formula, symmetry, method, modulus of rigidity [GPa], elastic modulus [GPa]
Ca3Ru4Ge4, I-43m, r2SCAN, 47, 123
HgGe15Si16S48, P1, r2SCAN+D4, 12, 30